Task: estimate the ωB97M-V/C-PCM//B3LYP-D4 result for H3PO4-induced B–O bond rupture in aqueous solution for the borosilicate glass model B(OH)2-OSi(OH)3 (1 additional explicit water molecule(s), etchant 1 mol/L, associative pathway) (remark: this method missed its lab check; the change with temperature is unreliable).
Answer: log10 of the Eyring rate per bond in s⁻¹ (80 °C, 1 mol/L of etchant) 3.2 and log10 of the Eyring rate per bond in s⁻¹ (160 °C, 1 mol/L of etchant) 3.0